compound & space group & system & functional & remark & minimum distance between any two atoms [Å] \\
\hline
Ag₂Te₂S & C2/m, No. 12 & - & DFT-PBEsol & - & 2.454 \\
GaKSe₂ & C2/c, No. 15 & - & DFT-HSE06 & - & 2.424 \\
TlHgCl & P4/nmm, No. 129 & (100)-oriented surface, 8.7 Å thick & DFT-r2SCAN & - & 2.850 \\
GaCo₄Y₄ & C2/m, No. 12 & - & DFT-PBEsol & - & 2.247 \\
InGa3P2As2 & Cm & - & DFT-r2SCAN & - & 2.355 \\
In5P3Sb2 & C2 & - & DFT-r2SCAN & - & 2.569 \\
Au5Ag2In3 & C2/c & - & DFT-r2SCAN & - & 2.785 \\
MgScRhPd & F-43m & (110) surface, 4.5 Å film & DFT-r2SCAN & doubtful & 2.535 \\
SnZrO₄ & C2/c, No. 15 & - & DFT-HSE06 & - & 1.987 \\
Pb₇Se₆Te & C2/m, No. 12 & - & DFT-HSE06 & - & 3.050 \\
TiRhAs & F-43m & (110) surface, 4.1 Å film & DFT-r2SCAN & doubtful & 2.310 \\
FeSc₅ & C2/m, No. 12 & - & DFT-r2SCAN & - & 2.626 \\
Pb₂SeO₄F₂ & C2/c, No. 15 & - & DFT-HSE06 & - & 1.633 \\
Zn₂HgSSe₂ & Cm, No. 8 & - & DFT-HSE06 & - & 2.350 \\
double perovskite TaAlCa₂O₆ & - & - & DFT-HSE06 & - & 1.910 \\
InAl3P4 & Cm & - & DFT-HSE06 & - & 2.347 \\
K2CN2 & C2/m & - & DFT-HSE06 & - & 1.232 \\
ordered In₀.₄Al₀.₆N & C2, No. 5 & - & DFT-HSE06 & - & 1.886 \\
Pd₂Pt₅Fe₅ & C2/m, No. 12 & - & DFT-PBEsol & - & 2.593 \\
CuSnBiTe3 & P21/m & - & DFT-PBEsol & - & 2.496 \\
Cr₂ScTe₄ & C2/m, No. 12 & - & DFT-r2SCAN & - & 2.730 \\
NdSBr & P2₁/c, No. 14 & - & DFT-PBEsol & - & 2.761 \\
Al₂Zn₂Au₅ & C2/m, No. 12 & - & DFT-r2SCAN & - & 2.654 \\
MnIr₂Te₆ & C2/m, No. 12 & - & DFT-r2SCAN & - & 2.642 \\
Zr₆B₂CS₃ & C2/m, No. 12 & - & DFT-r2SCAN & - & 2.361 \\
AuAsTe & C2/m, No. 12 & - & DFT-r2SCAN & - & 2.503 \\
KGeF₂Cl & P2₁/m, No. 11 & - & DFT-HSE06 & - & 1.829 \\
Y₆Sb₅Se & C2/m, No. 12 & - & DFT-r2SCAN & - & 3.036 \\
GaMgAs & C2, No. 5 & - & DFT-HSE06 & - & 2.486 \\
Ta3WMo & C2/m & - & DFT-r2SCAN & - & 2.683 \\
CoPt3Ni2 & C2/m & - & DFT-PBEsol & - & 2.567 \\
Ba₂CN₂Br₂ & C2/m, No. 12 & - & DFT-HSE06 & - & 1.229 \\